InGaZnO<sub>4</sub> in the amorphous state, Zn atom (bonded to 4 O at 1.96 to 2.07 Å), pristine structure from quench run 7 / r2SCAN with semicore states (remark: such values missed their lab check; a learned potential made the glass) / QCC C_Q for Zn-67: 24.5 MHz
amorphous mixed oxide of indium, gallium and zinc in the atomic proportions 3:1:2, Zn atom (bonded to 6 O; 3.42 Å from the defect) at interstitial H (charge +1; as a hydroxyl; nearest metals Zn at 2.5 Å, In at 2.7 Å, Ga at 2.8 Å, Ga at 3.0 Å and In at 3.1 Å) / HSE06 on r2SCAN geometries (remark: such values missed their lab check; a learned potential made the glass; the structure isn't a minimum in HSE06) / QCC C_Q for Zn-67: 15.7 MHz
amorphous In-Ga-Zn oxide (In:Ga:Zn = 2:1:1), Zn atom (bonded to 4 O at 1.89 to 2.25 Å), defect-free, quenched sample 7 / r2SCAN with semicore states (remark: such values missed their lab check; a learned potential made the glass) / QCC C_Q for Zn-67: -34.4 MHz
amorphous mixed oxide of indium, gallium and zinc in the atomic proportions 4:2:3, Zn atom (bonded to 4 O at 1.89 to 2.08 Å), pristine structure from quench run 2 / r2SCAN with semicore states (remark: such values missed their lab check; a learned potential made the glass) / QCC C_Q for Zn-67: -33.7 MHz